Ru7Rh3 (space group P-6m2), +1.5% shear strain between [1-100] and [0001]; PBEsol; mean distance to the closest neighbouring atom 2.614 angstrom; minimum first-shell coordination distance d_min of Ru 2.595 angstrom; largest Ru–ligand distance in the first coordination shell 2.693 angstrom
In3NPAs (space group #44), +4.5% [010]/[001] shear strain; PBEsol; mean distance to the closest neighbouring atom 2.394 angstrom; minimum first-shell coordination distance d_min of As 2.565 angstrom; largest As–ligand distance in the first coordination shell 2.596 angstrom